DFT results

hexagonal ZnO(0001)B/hexagonal MoSe2(0001) stack, fit 2 by r²SCAN+rVV10 => interface separation energy 0.646 J m⁻², closest atomic contact across the interface 2.75 Å
tetragonal Si3Ge(112) [diamond structure (110)]/cubic La2Hf2O7(110) stack by r²SCAN+rVV10 => interface separation energy 1.20 J m⁻², closest atomic contact across the interface 1.69 Å, interface dipole Δ 2.03 eV
B20 PdGa(100)/fcc Cu(110) stack, fit 4 by r²SCAN+rVV10 => interface separation energy 2.78 J m⁻², closest atomic contact across the interface 2.30 Å, contact potential difference -0.00608 eV
body-centered tetragonal In(101)/hexagonal LiPd(0001) stack by r²SCAN+rVV10 => interface separation energy 2.26 J m⁻², closest atomic contact across the interface 2.61 Å, contact potential difference -1.29 eV
MoSi2-type OsAl2(001)/tetragonal CuGaS2(110) stack by r²SCAN+rVV10 => interface separation energy 1.69 J m⁻², closest atomic contact across the interface 2.31 Å, interface dipole Δ -1.78 eV
cubic TiN(100)/trigonal Ge2As2Te5(0001) stack by r²SCAN+rVV10 (remark: this method failed a lab check: work of separation) => interface separation energy 0.689 J m⁻²
rock-salt NiO(100)/hexagonal CuAlO2(10-10) stack by r²SCAN+rVV10 => interface separation energy 0.931 J m⁻², closest atomic contact across the interface 2.20 Å, interface dipole Δ 0.386 eV
orthorhombic Ta3N5(001)/monoclinic As2Te3(100) stack by r²SCAN+rVV10 => interface separation energy 0.656 J m⁻², closest atomic contact across the interface 3.05 Å, interface dipole Δ -0.0227 eV
orthorhombic Cu3Ge(100)/fcc Al(111) stack by r²SCAN+rVV10 => interface separation energy 1.98 J m⁻², closest atomic contact across the interface 2.47 Å, contact potential difference 0.746 eV
trigonal PtS2(0001)/rhombohedral RbHoO2(0001) stack by r²SCAN+rVV10 => interface separation energy 0.426 J m⁻², closest atomic contact across the interface 3.51 Å, interface dipole Δ 3.48 eV
Amm2 La4O4Se3(100) on Pa-3 PtAs2(100) by r²SCAN+rVV10 => interface separation energy 0.583 J m⁻², closest atomic contact across the interface 1.88 Å, interface dipole Δ -2.14 eV
chalcopyrite MgGeAs2(001)/orthorhombic Sr2Nb2O7(010) stack by r²SCAN+rVV10 => interface separation energy 0.619 J m⁻², closest atomic contact across the interface 2.00 Å, interface dipole Δ 0.910 eV
tetragonal CuAlS2(103)/cubic CaO(100) stack by r²SCAN+rVV10 => interface separation energy 0.598 J m⁻², closest atomic contact across the interface 1.74 Å, interface dipole Δ 1.89 eV
spinel ZnCr2O4(111)/β-K2SO4(100) stack by r²SCAN+rVV10 => interface separation energy 1.07 J m⁻², closest atomic contact across the interface 2.09 Å, interface dipole Δ 2.18 eV
hexagonal MoS2(0001)/monoclinic PbTi3O7(001) stack by r²SCAN+rVV10 => interface separation energy 0.302 J m⁻², closest atomic contact across the interface 2.79 Å, interface dipole Δ -0.139 eV
orthorhombic TiGe2(001)/cubic LaB6(111) stack, fit 2 by r²SCAN+rVV10 => interface separation energy 1.95 J m⁻², closest atomic contact across the interface 2.15 Å, contact potential difference -0.0147 eV